According to r2SCAN, LaLuZrGa₂ [I-4m2] (under 8 GPa pressure) has a V/N of 22.6 Å³/atom. According to PET-OMat-S+D3(BJ) (machine-learned potential), ordered Cs₀.₅Rb₀.₅AuTeSe₂ [C2] (+0.5% [100] uniaxial strain) has a V/N of 31.4 Å³/atom. At the SevenNet-0 (machine-learned potential) level, Zr₂FeGe [P2₁/m] shows a V/N of 18.1 Å³/atom. At the r2SCAN level, ordered LaAuZn₂In₀.₅Ga₀.₅ [C222] shows a V/N of 20.8 Å³/atom.